Crystal	Functional	Schottky barrier height for electrons [eV]	Ideal work of adhesion [J m-2]	Depth of the Fermi level in the slab's own bands [eV]	Common logarithm of the p-contact specific contact resistance [Ω cm²]
type-B NiSi<sub>2</sub>/Si interface with 1/3 ML In in plane 2 and a doping concentration of 2.5 × 10²⁰ cm⁻³	PBE	0.315	2.31	0.00	-8.80